We ran DFT-PBEsol on A15 Zr3Sn (Pm-3n) and found that its net magnetic moment is 0.00 μB per atom.